Simulation summary

Calculations on KInTe2 (space group No. 140) with r2SCAN+rVV10 yield a theoretical density of 5.01 g/cm^3, an energy relative to competing phases of -93 meV atom⁻¹ and an energy of cohesion of 3.03 eV per atom.
Calculations on Cu2In2SeS3 (space group C2) with DFT (r2SCAN) yield a theoretical density of 5.02 g/cm^3, an energy relative to competing phases of 3 meV atom⁻¹ and an energy of cohesion of 3.61 eV per atom.
With DFT (r2SCAN), we obtain for Ho2Rh3Ga5 (space group No. 72) a theoretical density of 9.40 g/cm^3, an energy relative to competing phases of -23 meV atom⁻¹ and a DOS at the Fermi level of 0.37 per eV per atom.
Calculations on Cu2ZnSnSe2S2 (space group Fmm2) with r2SCAN+rVV10 yield a theoretical density of 5.24 g/cm^3, an energy relative to competing phases of 23 meV atom⁻¹ and an energy of cohesion of 3.63 eV per atom.
With DFT (r2SCAN), we obtain for Y2InGaGe (space group No. 26) a theoretical density of 6.39 g/cm^3, an energy relative to competing phases of -6 meV atom⁻¹, an energy of cohesion of 4.28 eV per atom and a DOS at the Fermi level of 0.29 per eV per atom.
Calculations on Ba3Pt4Bi4 (space group No. 12) with DFT (r2SCAN) yield a theoretical density of 10.39 g/cm^3, an energy relative to competing phases of 24 meV atom⁻¹, an energy of cohesion of 4.23 eV per atom and a DOS at the Fermi level of 0.50 per eV per atom.
With DFT (r2SCAN), we obtain for CoSi3P3 (space group No. 4) a theoretical density of 3.65 g/cm^3, an energy relative to competing phases of -6 meV atom⁻¹ and an energy of cohesion of 4.45 eV per atom.
With r2SCAN+rVV10, we obtain for Ag2MoBr6 (space group No. 148) a theoretical density of 5.50 g/cm^3, an energy relative to competing phases of 4 meV atom⁻¹, an energy of cohesion of 2.90 eV per atom and a DOS at the Fermi level of 0.45 per eV per atom.
Calculations on wurtzite LiBr (space group P63mc) with DFT (r2SCAN) yield a theoretical density of 2.88 g/cm^3, an energy relative to competing phases of -922 meV atom⁻¹ and an energy of cohesion of 3.20 eV per atom. As measured, LiBr (Fm-3m) has a cohesive energy of 149.7 kcal/mol (298 K). As measured, LiBr (phase not stated) has a density of 3.464 g/cm³ (298 K, cubic).
Calculations on MgNi7B16O32 (space group No. 5) with r2SCAN+U yield a theoretical density of 4.32 g/cm^3 and an energy relative to competing phases of 7 meV atom⁻¹.
Calculations on Y2Co2Cu (space group No. 71) with DFT (r2SCAN) yield a theoretical density of 6.62 g/cm^3, an energy relative to competing phases of 64 meV atom⁻¹, an energy of cohesion of 4.43 eV per atom and a DOS at the Fermi level of 0.52 per eV per atom.
Calculations on SrPd2In (space group P63/mmc) with r2SCAN+rVV10 yield a theoretical density of 7.42 g/cm^3, an energy relative to competing phases of 25 meV atom⁻¹, an energy of cohesion of 4.04 eV per atom and a DOS at the Fermi level of 0.43 per eV per atom.
Calculations on Gd2OSe2 (space group No. 62) with DFT (r2SCAN) yield a theoretical density of 7.14 g/cm^3, an energy relative to competing phases of 0 meV atom⁻¹ and an energy of cohesion of 5.93 eV per atom.
Calculations on CrTi15N8 (space group Imm2) (no spin) with DFT (r2SCAN) yield a theoretical density of 5.05 g/cm^3, an energy of cohesion of 6.05 eV per atom and a DOS at the Fermi level of 0.483 per eV per atom.
With DFT (r2SCAN), we obtain for pseudocubic Si3P4 (space group No. 215) a theoretical density of 2.63 g/cm^3, an energy relative to competing phases of 31 meV atom⁻¹ and an energy of cohesion of 4.08 eV per atom.
With r2SCAN+rVV10, we obtain for PdSnF6 (space group No. 148) a theoretical density of 5.21 g/cm^3, an energy relative to competing phases of -47 meV atom⁻¹ and an energy of cohesion of 3.91 eV per atom.
Calculations on GdZnSn2 (space group No. 129) with DFT (r2SCAN) yield a theoretical density of 8.10 g/cm^3, an energy relative to competing phases of 23 meV atom⁻¹, an energy of cohesion of 3.48 eV per atom and a DOS at the Fermi level of 0.36 per eV per atom.
With DFT (r2SCAN), we obtain for Nb48GaSi15 (space group P1) a theoretical density of 7.53 g/cm^3, an energy relative to competing phases of 17 meV atom⁻¹, an energy of cohesion of 6.43 eV per atom and a DOS at the Fermi level of 0.60 per eV per atom.
Calculations on Cu2ZnSiTe2S2 (space group No. 5) with r2SCAN+rVV10 yield a theoretical density of 5.19 g/cm^3, an energy relative to competing phases of 50 meV atom⁻¹ and an energy of cohesion of 3.64 eV per atom.
With r2SCAN+rVV10, we obtain for RbCeTe2 (space group No. 166) a theoretical density of 5.02 g/cm^3, an energy relative to competing phases of -128 meV atom⁻¹ and an energy of cohesion of 4.21 eV per atom.
With r2SCAN+rVV10, we obtain for zinc-blende indium arsenide a theoretical density of 5.60 g/cm^3 and an energy of cohesion of 3.21 eV per atom. Experimentally, it has a density of 5.667 g/cm³ (zincblende) and a cohesive energy of 145 kcal/mol.
With DFT (r2SCAN), we obtain for CuZn2InSe4 (space group No. 82) a theoretical density of 5.49 g/cm^3, an energy relative to competing phases of 5 meV atom⁻¹ and an energy of cohesion of 3.12 eV per atom.
Calculations on Al2C (space group No. 194) with DFT (r2SCAN) yield a theoretical density of 2.78 g/cm^3, an energy relative to competing phases of 101 meV atom⁻¹ and an energy of cohesion of 5.00 eV per atom.
With DFT (r2SCAN), we obtain for Ga15Sn8TaO32 (space group No. 1) a theoretical density of 5.25 g/cm^3, an energy relative to competing phases of 133 meV atom⁻¹ and an energy of cohesion of 4.80 eV per atom.
Calculations on Sc3C (space group No. 166) (NSP calculation) with r2SCAN+rVV10 yield a theoretical density of 3.10 g/cm^3, an energy of cohesion of 5.43 eV per atom and a DOS at the Fermi level of 1.348 per eV per atom.
Calculations on La2SiO4(CN2) (space group No. 14) with DFT (r2SCAN) yield a theoretical density of 5.06 g/cm^3, an energy relative to competing phases of -26 meV atom⁻¹ and an energy of cohesion of 6.72 eV per atom.
With DFT (r2SCAN), we obtain for AgIn31S32 (space group No. 8) a theoretical density of 5.00 g/cm^3, an energy relative to competing phases of 39 meV atom⁻¹ and an energy of cohesion of 3.35 eV per atom.
With DFT (r2SCAN), we obtain for BaPd2As2 (space group No. 123) a theoretical density of 7.45 g/cm^3, an energy relative to competing phases of -13 meV atom⁻¹, an energy of cohesion of 4.05 eV per atom and a DOS at the Fermi level of 0.25 per eV per atom.
Calculations on BaSiO3 (space group P21/c) with DFT (r2SCAN) yield a theoretical density of 4.59 g/cm^3, an energy relative to competing phases of 25 meV atom⁻¹ and an energy of cohesion of 6.26 eV per atom. As measured, BaSiO3 (orthorhombic, P212121) has a density of 4.399 g/cm³ (298 K).
Calculations on Gd7Ni8AlO16 (space group No. 2) with hybrid DFT (HSE06) yield a theoretical density of 6.32 g/cm^3 and an energy relative to competing phases of 176 meV atom⁻¹.
Calculations on KSrFe4As4 (space group No. 123) with DFT (r2SCAN) yield a theoretical density of 5.19 g/cm^3, an energy relative to competing phases of 22 meV atom⁻¹, an energy of cohesion of 3.78 eV per atom and a DOS at the Fermi level of 0.57 per eV per atom.
With r2SCAN+rVV10, we obtain for Hg2CdSe3 (space group No. 44) a theoretical density of 7.21 g/cm^3, an energy relative to competing phases of 20 meV atom⁻¹, an energy of cohesion of 2.21 eV per atom and a DOS at the Fermi level of 0.00 per eV per atom.